gaseous MoS, name: molybdenum monosulfide
functional: binary-encounter-Bethe (BEB) theory on Hartree-Fock orbitals with an ωB97M-V threshold
remark: not checked against measurements; its ionization threshold is unsure; Hartree-Fock's electronic state may differ from DFT's
electron-impact total ionization cross section (TICS) at 50 eV: 9.67 Å²
electron-impact total ionization cross section (TICS) at 70 eV: 9.67 Å²
electron-impact total ionization cross section (TICS) at 100 eV: 9.05 Å²
electron-impact total ionization cross section (TICS) at 200 eV: 6.87 Å²
electron-impact total ionization cross section (TICS) at 500 eV: 3.92 Å²
electron-impact total ionization cross section (TICS) at 1000 eV: 2.35 Å²

TaSi2 (space group #180), Na replacing Ta (NaTa)
functional: optB86b-vdW on r²SCAN geometries
remark: not checked against measurements
solution energy of Na relative to bulk Na and bulk Ta: 3.58 eV

a-InGaZnO4, O atom (bonded to 1 In and 2 Ga; 3.26 Å from the defect) at an O vacancy (charge 0; the missing O was bonded to 2 Ga and 1 Zn; nearest metals Ga at 2.3 Å, Zn at 2.7 Å, Ga at 3.1 Å, Ga at 3.2 Å and Zn at 3.5 Å)
functional: DFT-r2SCAN
remark: not checked against measurements; a learned potential made the glass; includes a lasting rearrangement of the glass; with the core hole its sign may differ
O 1s binding energy shift in the initial-state approximation, relative to the O mean in the pristine film: 0.27 eV
initial-state contribution to the O 1s binding energy shift, referenced to the same atom with no defect present: 0.35 eV

gas-phase reaction Se(NHtBu)2 → Se(NHtBu) + NHtBu
functional: a collision-limit estimate on ωB97M(2)//PBE0-D3(BJ)
remark: not checked against measurements
log10 of the upper-bound first-order rate constant (s⁻¹) in the high-pressure limit at 200 °C: -2.6
log10 of the upper-bound first-order rate constant (s⁻¹) in the high-pressure limit at 300 °C: 1.5
log10 of the upper-bound first-order rate constant (s⁻¹) in the high-pressure limit at 400 °C: 4.4

t-ZrO2:Ba (P42/nmc) with 3.12% Ba on the cation sublattice and 1.56% charge-compensating V_O on the O sublattice, clamped to the polar phase's (111) plane at -1% biaxial strain, in its own lowest orientation, one quasi-random Zr31BaO63 cell
functional: r²SCAN+rVV10
remark: this method missed its lab check; linear only in small fields
⟨ε^S⟩, static relative permittivity: 52.4
clamped static out-of-plane κ for a fourfold axis about 55° to the film normal: 66.5
smallest principal value of εr^S (static): 20.9
intermediate principal low-frequency dielectric constant at constant strain, ionic plus electronic: 50.4
maximum principal value of the clamped static dielectric tensor (constant strain): 85.9

adlayer of dmap on Ni/Si-terminated NiSi(111), 1.54 nm² cell, dmap: 1-dimethylamino-2-propoxide
functional: rev-vdW-DF2
remark: not checked against measurements; lies above a mixture of thinner and denser layers in rev-vdW-DF2
adsorbate formation energy, averaged over the adlayer at 3.2/nm², with respect to CH4(g), H2O(g), NH3(g) and H2(g): 3.01 eV

amorphous oxide with a metal composition of In:Ga:Zn = 1:3:6, Zn atom (bonded to 3 O; 2.52 Å from the defect) at interstitial H (charge -1; as a hydroxyl; nearest metals Zn at 2.4 Å, Zn at 2.5 Å, Ga at 2.8 Å, Ga at 2.9 Å and Zn at 2.9 Å)
functional: HSE06 on r²SCAN geometries
remark: such values missed their lab check; a learned potential made the glass; it may ionize in a larger cell; metals trap two of the electrons, and in HSE06 such forms are almost never as stable as charge +1
⁶⁷Zn quadrupolar coupling constant C_Q: -22.9 MHz

an adatom of Ti on free-standing monolayer WS2 (2H) under 4% biaxial tension
functional: r²SCAN+rVV10 with spin–orbit coupling
remark: such values missed their lab check
charge-state transition level (1+/2+) referenced to the VBM: -0.38 eV
charge-state transition level (1+/2+) under the CBM: 1.37 eV
(+2/+1) charge transition level relative to the vacuum level: -6.05 eV
charge-state transition level (0/1+) referenced to the VBM: 0.20 eV
charge-state transition level (0/1+) under the CBM: 0.79 eV
(+1/0) charge transition level relative to the vacuum level: -5.48 eV

gas-phase dissociative ionization e⁻ + MoCl(OMe) → MoCl⁺ + OCH3 + 2 e⁻
functional: r²SCAN-D4//ωB97X-D3(BJ)
remark: not checked against measurements
minimum energy thermochemically required for the reaction at 0 K: 11.77 eV

a-In-Zn-O (cation ratio In:Zn = 1:3), O atom (bonded to 2 In and 2 Zn at 1.99 to 2.18 Å) (the higher in coupling of 2 such), defect-free, quenched sample 3
functional: DFT-r2SCAN
remark: such values missed their lab check; a learned potential made the glass
¹⁷O QCC (C_Q): 1.55 MHz
quadrupole asymmetry parameter η: 0.71

CuAl (space group #12), off-center H_Al, the 2d Al site, cell with β = 125°
functional: RPBE + defect scattering theory
remark: not checked against measurements
Tr(Δρ0)/(3c) (c → 0): 5.97 μΩ cm per at.%

clean Ru(0001), reaction Ru(cymene)(chd) → C16H21Ru* + H* (by C-H scission; Ru(cymene)(chd) = (1,3-cyclohexadiene)(p-cymene)ruthenium) at a full inhibitor layer of bis(dimethylamino)dimethylsilane (bound by SiMe2(NMe2)2 → SiC6H17N2* + ½ H2; 1.9 per nm²), 1.57 nm² cell, gas at 10 Pa
functional: transition-state theory on optB88-vdW//r²SCAN+rVV10
remark: not checked against measurements; an unconfirmed saddle; assumes that the H is carried off; the inhibitors move aside, over an unknown barrier; with estimated vibrations
log10(net TOF / s⁻¹) at 150 °C, without competing reactions: -15.8
log10(net TOF / s⁻¹) at 250 °C, without competing reactions: -13.3
log10(net TOF / s⁻¹) at 350 °C, without competing reactions: -11.6

I2 stacking fault on (0001) in a random wurtzite Al0.833In0.167N alloy, without segregation
functional: DFT-r2SCAN
fault-normal dilatation: 0.045 Å

Pca2₁ ZrO2, (101) film at +2% biaxial strain
functional: DFT (LDA)
remark: not checked against measurements
calculated VBM–CBM gap: 3.82 eV

Cu at the Σ5 symmetric tilt grain boundary on the (310) plane with [001] tilt axis in fcc Al, one solute atom per 1.01 nm²
functional: DFT-r2SCAN
remark: not checked against measurements
solute segregation energy at the fracture surface, lowest-energy site of both surfaces, relative to a substitutional site in bulk Al (negative means attraction to the surface): -0.15 eV

isolated neutral Li–As atom pair, lowest electronic state found, relative to the separate atoms
functional: scalar-relativistic MP2
remark: not checked against measurements
interaction energy at a separation of 0.35 Å: 573.6 eV
interaction energy at a separation of 0.4 Å: 419.3 eV
interaction energy at a separation of 0.45 Å: 314.0 eV
interaction energy at a separation of 0.5 Å: 237.3 eV
interaction energy at a separation of 0.6 Å: 136.9 eV
interaction energy at a separation of 0.7 Å: 80.98 eV

anatase TiO2 (space group #141), Ga replacing Ti (GaTi)
functional: DFT-r2SCAN
no. of unpaired electrons for defect charge +3: 0.0
no. of unpaired electrons for defect charge +2: 1
no. of unpaired electrons for defect charge +1: 0.0
no. of unpaired electrons for defect charge -1: 0.0

methylated a-SiO2 slab modeling SiOCH, bearing 2.8 Si-CH3 groups and 1.4 OH groups per nm², reaction O-H* + SiHCl3 → O-SiCl3* + H2, 1.45 nm² cell
functional: r²SCAN+rVV10
remark: one patch of a glass that a learned potential made; the slab may have a lower form
H-H separation at the saddle point (bond formed in the reaction): 1.16 Å
dTS(Si–O) of the bond formed in the reaction: 1.78 Å
dTS(O–H) of the bond cleaved in the reaction: 1.12 Å
dTS(Si–H) of the bond cleaved in the reaction: 1.65 Å
lower bound on the imaginary frequency of the transition state: 1168 1/cm

gas-phase DEA channel VO(NH2) + e⁻ → VO⁻ + NH2
functional: B2GP-PLYP-D3(BJ)//ωB97X-D3(BJ)
remark: not checked against measurements; spin-contaminated
minimum energy thermochemically required for the reaction at 0 K: 2.33 eV

the gas-phase dissociative electron attachment e⁻ + B(CH2Ph)Cl2 → B(CH2Ph)Cl + Cl⁻
functional: ωB97M-V//ωB97X-D3(BJ)
remark: not checked against measurements
minimum energy thermochemically required for the reaction at 0 K: 1.71 eV

isolated neutral Fe–Y atom pair, lowest electronic state found, relative to the separate atoms
functional: scalar-relativistic ωB97M-V
remark: not checked against measurements
interaction energy at a separation of 1.2 Å: 34.66 eV
interaction energy at a separation of 1.3 Å: 19.96 eV
interaction energy at a separation of 1.4 Å: 11.14 eV
interaction energy at a separation of 1.5 Å: 6.063 eV
interaction energy at a separation of 1.6 Å: 3.354 eV
interaction energy at a separation of 1.8 Å: 0.633 eV

the reaction Mo(cyclo[CCHCHCHCH])(Cp)* → Mo(Cp)* + cyclo[CCHCHCHCH]* on Mo(110)
functional: r²SCAN+rVV10//rev-vdW-DF2
remark: the same calculation in rev-vdW-DF2 missed its lab check
reaction barrier measured from the adsorbed reactant: 0.94 eV

β-Si3N4, silicon–nitrogen divacancy (VSi–VN), charge -1, on the N site with 3 Si at 1.73 Å and the N site with 3 Si at 1.73 to 1.74 Å
functional: DFT-r2SCAN
remark: the vacancy's electrons may be shared out unevenly
Bader charge of one N atom 4.3 Å from the defect center: -2.31 e
Bader charge of one N atom 5.0 Å from the defect center: -2.32 e
Bader charge of one N atom 5.2 Å from the defect center: -2.32 e

F-loss channel forming PBr⁻ in DEA to gaseous PFBr
functional: ωB97M-V//ωB97X-D3(BJ)
remark: not checked against measurements
minimum energy thermochemically required for the reaction at 0 K: 3.56 eV